DFT-PBEsol gives Ba3CaPb2O8 (P-3m1) a hole effective mass (harmonic mean over directions) of 1.069 m_0.
LAK predicts that KBa2BiO5 (Immm) (-1.5% biaxial strain in the (010) plane, other dimensions held) (remark: doubtful) has a hole effective mass (harmonic mean over directions) of 1.861 m_0.
MACE-MPA-0 (machine-learned potential) predicts that AgPSe (#62) has a cell volume per atom of 23.1 Å3/atom.
rVV10 gives MoWNbSe6 (#8) (at 2 GPa) a cell volume per atom of 20.9 Å3/atom.
DFT (r2SCAN) gives PdTl2F3Cl (#38) a hole effective mass (harmonic mean over directions) of 0.998 m_0, a VRH shear modulus G of 8.84 GPa, a Hill Young's modulus EH of 23.64 GPa, an isotropic Poisson ratio (VRH) of 0.338 and a longitudinal wave velocity of the polycrystalline aggregate of 2.334 km s⁻¹.
DFT (r2SCAN) gives Pb3F4Br2 (#164) a VRH shear modulus G of 10.11 GPa, a Hill Young's modulus EH of 26.47 GPa, a C11 of 52.88 GPa, a C12 of 21.63 GPa and a C13 of 13.11 GPa.
DFT (r2SCAN) predicts that stannite SnHgCu2Se4 ((001)-plane biaxial strain: +2.4%) has a reflectance (589 nm) of 26.64 %, an optical constant n at 589 nm of 2.611, an extinction coefficient k at 589 nm of 1.095, an optical constant n at 193 nm of 2.087 and an extinction coefficient k at 193 nm of 1.703.
DFT-PBEsol gives layered perovskite Ta2SrK2O7 (remark: without LO-TO splitting) a highest Γ-point phonon frequency of 795 cm^-1.
DFT-PBEsol predicts that In2Y2La2O (#139) (remark: doubtful: the average over energy may be far from the value at the Fermi level itself, and can even change the other way) has a density of electronic states g(E) within roughly 0.2 eV on either side of the Fermi level of 0.695 states/eV per atom.
DFT (r2SCAN) gives W2Si3Ge (#38) (+1.2% [100] uniaxial strain) a first-shell Ge bond distance (max.) of 2.685 Å and an avg. transverse strain εT of -0.156 %.
r2SCAN+D3(BJ) predicts that Se2S (#1) (-3.6% biaxial strain in (001), no Poisson relaxation) has a me* of 0.32 m_0.
DFT-PBEsol predicts that Co3Ru2Si10 (#166) (at 7.5 GPa) has a cell volume per atom of 12.9 Å3/atom.
DFT (LDA) gives In3GaAs2Sb2 (Fmm2) a theoretical bandgap energy of 0.00 eV.
PET-OMAD-S (machine-learned potential) predicts that Ru2LaSrSi2 (#99) has a formation energy from the elements of -0.72 eV per atom.
DFT (r2SCAN) gives Cu2AgAsSe4 (#121) (lattice parameters set to AgCu2SbSe4 values) a density of electronic states g(E) within roughly 0.2 eV on either side of the Fermi level of 0.149 states/eV per atom, a VRH shear modulus G of 21.14 GPa, a Hill Young's modulus EH of 55.17 GPa, a C11 of 65.63 GPa, a C12 of 39.57 GPa and a C13 of 37.82 GPa.
DFT-PBEsol gives AgCu2AsSeS3 (#8) a formation energy from the elements of -0.17 eV per atom.